Nb4W3 (Cm) was studied in r²SCAN, where its ω_p equals 6.48 eV, its v_F,rms equals 6.03 ×10⁵ m/s, its figure of merit ρ_0λ equals 7.82 ×10⁻¹⁶ Ω m², its ħω_p,min equals 5.63 eV, its plasma frequency along the direction where it is highest equals 7.43 eV and its ρ_0λ along the best axis equals 5.91 ×10⁻¹⁶ Ω m².
ZrPt2Ge (Cmcm, #63) was studied in r²SCAN, where its ω_p equals 3.89 eV, its v_F,rms equals 4.79 ×10⁵ m/s, its figure of merit ρ_0λ equals 16.1 ×10⁻¹⁶ Ω m², its ħω_p,min equals 2.59 eV, its plasma frequency along the direction where it is highest equals 4.43 eV and its ρ_0λ along the best axis equals 12.4 ×10⁻¹⁶ Ω m².
Within r²SCAN, Pt6Ni5Mo (Cmmm, #65) is found to have an ω_p of 3.93 eV, a v_F,rms of 2.88 ×10⁵ m/s, a figure of merit ρ_0λ of 11.0 ×10⁻¹⁶ Ω m², a ħω_p,min of 3.71 eV, a plasma frequency along the direction where it is highest of 4.06 eV and a ρ_0λ along the best axis of 10.2 ×10⁻¹⁶ Ω m².
Within r²SCAN, IrNb2B2 (Immm, #71) is found to have an ω_p of 4.39 eV, a v_F,rms of 4.16 ×10⁵ m/s, a figure of merit ρ_0λ of 11.6 ×10⁻¹⁶ Ω m², a ħω_p,min of 3.75 eV, a plasma frequency along the direction where it is highest of 5.41 eV and a ρ_0λ along the best axis of 7.66 ×10⁻¹⁶ Ω m².
Within r²SCAN, Zn3Ti2Hf3 (Immm, #71) is found to have an ω_p of 2.69 eV, a v_F,rms of 3.11 ×10⁵ m/s, a figure of merit ρ_0λ of 22.3 ×10⁻¹⁶ Ω m², a ħω_p,min of 1.41 eV, a plasma frequency along the direction where it is highest of 3.15 eV and a ρ_0λ along the best axis of 16.1 ×10⁻¹⁶ Ω m².
Within r2SCAN+rVV10, Ba5AcS6 (C2/m) is found to have an ω_p of 2.47 eV, a v_F,rms of 5.72 ×10⁵ m/s, a figure of merit ρ_0λ of 47.1 ×10⁻¹⁶ Ω m², a ħω_p,min of 2.36 eV, a plasma frequency along the direction where it is highest of 2.65 eV and a ρ_0λ along the best axis of 41.3 ×10⁻¹⁶ Ω m².
Zn10Pd2La (Fmmm, #69) was studied in r²SCAN, where its ω_p equals 5.03 eV, its v_F,rms equals 5.94 ×10⁵ m/s, its figure of merit ρ_0λ equals 12.7 ×10⁻¹⁶ Ω m², its ħω_p,min equals 4.72 eV, its plasma frequency along the direction where it is highest equals 5.34 eV and its ρ_0λ along the best axis equals 12.1 ×10⁻¹⁶ Ω m².
Al2AuMgLa (Imm2, #44) was studied in r²SCAN, where its ω_p equals 4.41 eV, its v_F,rms equals 5.80 ×10⁵ m/s, its figure of merit ρ_0λ equals 15.4 ×10⁻¹⁶ Ω m², its ħω_p,min equals 4.25 eV, its plasma frequency along the direction where it is highest equals 4.51 eV and its ρ_0λ along the best axis equals 13.5 ×10⁻¹⁶ Ω m².
Within r²SCAN, AuPdZrMg (F-43m, #216) is found to have an ω_p of 5.46 eV, a v_F,rms of 5.89 ×10⁵ m/s and a figure of merit ρ_0λ of 10.2 ×10⁻¹⁶ Ω m².
Within r²SCAN, YNi4Sn6 (I-42m) is found to have an ω_p of 3.86 eV, a v_F,rms of 5.06 ×10⁵ m/s, a figure of merit ρ_0λ of 17.7 ×10⁻¹⁶ Ω m², a ħω_p,min of 3.25 eV, a plasma frequency along the direction where it is highest of 4.14 eV and a ρ_0λ along the best axis of 15.5 ×10⁻¹⁶ Ω m².
Ga2Pd8Fe (C2/m, #12) was studied in r²SCAN, where its ω_p equals 4.28 eV, its v_F,rms equals 4.70 ×10⁵ m/s, its figure of merit ρ_0λ equals 15.1 ×10⁻¹⁶ Ω m², its ħω_p,min equals 3.87 eV, its plasma frequency along the direction where it is highest equals 4.60 eV and its ρ_0λ along the best axis equals 14.1 ×10⁻¹⁶ Ω m².
GaNi4La2Si (P-3m1, #164) was studied in r²SCAN, where its ω_p equals 4.50 eV, its v_F,rms equals 4.31 ×10⁵ m/s, its figure of merit ρ_0λ equals 11.6 ×10⁻¹⁶ Ω m², its ħω_p,min equals 2.92 eV, its plasma frequency along the direction where it is highest equals 5.11 eV and its ρ_0λ along the best axis equals 9.18 ×10⁻¹⁶ Ω m².
SrF (Fddd, #70) was studied in r²SCAN, where its ω_p equals 1.62 eV, its v_F,rms equals 3.05 ×10⁵ m/s, its figure of merit ρ_0λ equals 59.3 ×10⁻¹⁶ Ω m², its ħω_p,min equals 1.32 eV, its plasma frequency along the direction where it is highest equals 1.86 eV and its ρ_0λ along the best axis equals 47.7 ×10⁻¹⁶ Ω m².
Within r²SCAN, Ni9WSc2 (P4/mmm, #123) is found to have an ω_p of 1.92 eV, a v_F,rms of 2.25 ×10⁵ m/s, a figure of merit ρ_0λ of 43.6 ×10⁻¹⁶ Ω m², a ħω_p,min of 1.09 eV, a plasma frequency along the direction where it is highest of 2.22 eV and a ρ_0λ along the best axis of 31.4 ×10⁻¹⁶ Ω m².
Pd2Ca5Ge (I4/mcm, #140) was studied in r²SCAN, where its ω_p equals 2.36 eV, its v_F,rms equals 3.31 ×10⁵ m/s, its figure of merit ρ_0λ equals 31.6 ×10⁻¹⁶ Ω m², its ħω_p,min equals 2.34 eV, its plasma frequency along the direction where it is highest equals 2.39 eV and its ρ_0λ along the best axis equals 29.0 ×10⁻¹⁶ Ω m².
Within r²SCAN, Ag3Ca6N (P2_1/c, #14) is found to have an ω_p of 1.70 eV, a v_F,rms of 2.57 ×10⁵ m/s, a figure of merit ρ_0λ of 47.4 ×10⁻¹⁶ Ω m², a ħω_p,min of 1.45 eV, a plasma frequency along the direction where it is highest of 1.91 eV and a ρ_0λ along the best axis of 41.6 ×10⁻¹⁶ Ω m².
Within r²SCAN, Zr2Fe (C2/m) is found to have an ω_p of 2.24 eV, a v_F,rms of 2.28 ×10⁵ m/s, a figure of merit ρ_0λ of 24.2 ×10⁻¹⁶ Ω m², a ħω_p,min of 1.65 eV, a plasma frequency along the direction where it is highest of 2.86 eV and a ρ_0λ along the best axis of 15.1 ×10⁻¹⁶ Ω m².
Within r²SCAN, GaZn2Ni9 (P4/mmm, #123) is found to have an ω_p of 4.56 eV, a v_F,rms of 3.63 ×10⁵ m/s, a figure of merit ρ_0λ of 10.6 ×10⁻¹⁶ Ω m², a ħω_p,min of 4.26 eV, a plasma frequency along the direction where it is highest of 4.70 eV and a ρ_0λ along the best axis of 9.82 ×10⁻¹⁶ Ω m².
Within r²SCAN, InIrNiZr (F-43m, #216) is found to have an ω_p of 0.96 eV, a v_F,rms of 2.11 ×10⁵ m/s and a figure of merit ρ_0λ of 127 ×10⁻¹⁶ Ω m².
CuIr2La2 (Immm, #71) was studied in r²SCAN, where its ω_p equals 3.99 eV, its v_F,rms equals 4.84 ×10⁵ m/s, its figure of merit ρ_0λ equals 16.2 ×10⁻¹⁶ Ω m², its ħω_p,min equals 3.41 eV, its plasma frequency along the direction where it is highest equals 4.71 eV and its ρ_0λ along the best axis equals 12.0 ×10⁻¹⁶ Ω m².
Sc3Bi2As (Fddd) was studied in r2SCAN+rVV10, where its ω_p equals 2.59 eV, its v_F,rms equals 6.04 ×10⁵ m/s, its figure of merit ρ_0λ equals 45.9 ×10⁻¹⁶ Ω m², its ħω_p,min equals 2.52 eV, its plasma frequency along the direction where it is highest equals 2.69 eV and its ρ_0λ along the best axis equals 42.5 ×10⁻¹⁶ Ω m².
RuNbTa (P3m1, #156) was studied in r²SCAN, where its ω_p equals 4.82 eV, its v_F,rms equals 6.23 ×10⁵ m/s, its figure of merit ρ_0λ equals 14.1 ×10⁻¹⁶ Ω m², its ħω_p,min equals 4.69 eV, its plasma frequency along the direction where it is highest equals 5.07 eV and its ρ_0λ along the best axis equals 12.5 ×10⁻¹⁶ Ω m².
Within r²SCAN, CuNi2Zr (Pmmn, #59) is found to have an ω_p of 4.19 eV, a v_F,rms of 4.28 ×10⁵ m/s, a figure of merit ρ_0λ of 13.1 ×10⁻¹⁶ Ω m², a ħω_p,min of 2.95 eV, a plasma frequency along the direction where it is highest of 4.78 eV and a ρ_0λ along the best axis of 10.5 ×10⁻¹⁶ Ω m².
TaHf2Ca3N6 (C2/m, #12) was studied in r²SCAN, where its ω_p equals 3.58 eV, its v_F,rms equals 6.51 ×10⁵ m/s, its figure of merit ρ_0λ equals 25.7 ×10⁻¹⁶ Ω m², its ħω_p,min equals 3.06 eV, its plasma frequency along the direction where it is highest equals 4.09 eV and its ρ_0λ along the best axis equals 20.8 ×10⁻¹⁶ Ω m².
PtLiF6 (R-3, #148) was studied in r²SCAN, where its ω_p equals 0.79 eV, its v_F,rms equals 0.74 ×10⁵ m/s, its figure of merit ρ_0λ equals 64.4 ×10⁻¹⁶ Ω m², its ħω_p,min equals 0.76 eV, its plasma frequency along the direction where it is highest equals 0.84 eV and its ρ_0λ along the best axis equals 56.1 ×10⁻¹⁶ Ω m².
SnSc5Ge2 (I4/mcm, #140) was studied in r²SCAN, where its ω_p equals 1.68 eV, its v_F,rms equals 1.74 ×10⁵ m/s, its figure of merit ρ_0λ equals 35.5 ×10⁻¹⁶ Ω m², its ħω_p,min equals 1.61 eV, its plasma frequency along the direction where it is highest equals 1.72 eV and its ρ_0λ along the best axis equals 35.3 ×10⁻¹⁶ Ω m².
Within r²SCAN, AlMoMn2 (Fm-3m, #225) is found to have an ω_p of 3.25 eV, a v_F,rms of 3.81 ×10⁵ m/s, a figure of merit ρ_0λ of 18.7 ×10⁻¹⁶ Ω m² and a transport spin polarisation of 24 %.
Ni2BiS (Pmma) was studied in r2SCAN+rVV10, where its ω_p equals 3.31 eV, its v_F,rms equals 3.69 ×10⁵ m/s, its figure of merit ρ_0λ equals 18.7 ×10⁻¹⁶ Ω m², its ħω_p,min equals 2.05 eV, its plasma frequency along the direction where it is highest equals 4.67 eV and its ρ_0λ along the best axis equals 9.95 ×10⁻¹⁶ Ω m².
Within r²SCAN, Sr2MgRh3As4 (P-4m2) is found to have an ω_p of 4.00 eV, a v_F,rms of 5.05 ×10⁵ m/s, a figure of merit ρ_0λ of 16.5 ×10⁻¹⁶ Ω m², a ħω_p,min of 2.23 eV, a plasma frequency along the direction where it is highest of 4.64 eV and a ρ_0λ along the best axis of 12.4 ×10⁻¹⁶ Ω m².
Within r²SCAN, Ir3Zn22 (C2/m) is found to have an ω_p of 4.10 eV, a v_F,rms of 5.83 ×10⁵ m/s, a figure of merit ρ_0λ of 18.3 ×10⁻¹⁶ Ω m², a ħω_p,min of 3.81 eV, a plasma frequency along the direction where it is highest of 4.25 eV and a ρ_0λ along the best axis of 17.3 ×10⁻¹⁶ Ω m².
Cu2Pd5Th (I4/mmm, #139) was studied in r²SCAN, where its ω_p equals 2.54 eV, its v_F,rms equals 4.24 ×10⁵ m/s, its figure of merit ρ_0λ equals 39.5 ×10⁻¹⁶ Ω m², its ħω_p,min equals 2.41 eV, its plasma frequency along the direction where it is highest equals 2.79 eV and its ρ_0λ along the best axis equals 33.6 ×10⁻¹⁶ Ω m².
CoAsTe (Pmn21) was studied in r²SCAN, where its ω_p equals 1.70 eV, its v_F,rms equals 3.60 ×10⁵ m/s, its figure of merit ρ_0λ equals 66.3 ×10⁻¹⁶ Ω m², its ħω_p,min equals 1.42 eV, its plasma frequency along the direction where it is highest equals 2.00 eV and its ρ_0λ along the best axis equals 53.2 ×10⁻¹⁶ Ω m².